DFT results

crystal & symmetry & system & functional & result \\
\hline
SmYO$_2$Br$_2$ & Imma & -1% biaxial strain in the (001) plane & MACE-MPA-0+D3(BJ) (machine-learned potential) & energy relative to the unstrained cell 1.898 meV/atom; mean in-plane stress, positive in tension -1.504 GPa \\
Ca$_3$AlGa$_2$Si$_2$NbO$_{14}$ & C2 & +1% uniaxial strain along [100], other dimensions held & DFT (PBEsol) & energy relative to the unstrained cell 0.566 meV/atom; uniaxial stress, positive in tension 1.496 GPa \\
K2NiF4-type Ca$_2$SiO$_4$ & - & +0.8% uniaxial strain along [110] & r2SCAN+D4 & energy relative to the unstrained cell 0.645 meV/atom; uniaxial stress, positive in tension 2.441 GPa \\
ordered Sn$_{0.25}$Si$_{0.75}$ & P$\bar{3}$m1 & +1.5% uniaxial strain along [0001] & MS0 & energy relative to the unstrained cell 2.893 meV/atom; uniaxial stress, positive in tension 2.597 GPa \\
LiLuNiSn & F$\bar{4}$3m & +1% biaxial strain in the (001) plane & OFR2 & energy relative to the unstrained cell 1.777 meV/atom; mean in-plane stress, positive in tension 1.871 GPa \\
Si & C2/m & +4.5% biaxial strain in the (001) plane & r2SCAN meta-GGA & energy relative to the unstrained cell 42.68 meV/atom; mean in-plane stress, positive in tension 6.900 GPa \\
TiGeSi$_2$O$_8$ & Immm & +1.6% biaxial strain in the (001) plane & DFT (PBEsol) & energy relative to the unstrained cell 10.42 meV/atom; mean in-plane stress, positive in tension 11.36 GPa \\
ZnTiO$_3$ & Cmc2$_1$ & +3% uniaxial strain along [010] & DFT (PBEsol) & energy relative to the unstrained cell 4.419 meV/atom; uniaxial stress, positive in tension 4.451 GPa \\
Nb$_6$Cr & C2/m & -0.5% uniaxial strain along [100] & GFN1-xTB (tight binding) & energy relative to the unstrained cell 0.139 meV/atom; uniaxial stress, positive in tension -0.472 GPa \\
ZrTiS4 & P-3m1 & -1.5% biaxial strain in the (0001) plane & DFT-LDA & energy relative to the unstrained cell 5.437 meV/atom; mean in-plane stress, positive in tension -2.655 GPa \\
ordered In$_{0.75}$Al$_{0.25}$N & P$\bar{4}$3m & +1% biaxial strain in the (001) plane & r2SCAN+rVV10 & energy relative to the unstrained cell 1.403 meV/atom; mean in-plane stress, positive in tension 1.627 GPa \\
PdPtH$_6$ & R$\bar{3}$ & -1.6% biaxial strain in the (10-10) plane & SevenNet-l3i5 (machine-learned potential) & energy relative to the unstrained cell 0.500 meV/atom; mean in-plane stress, positive in tension -0.733 GPa \\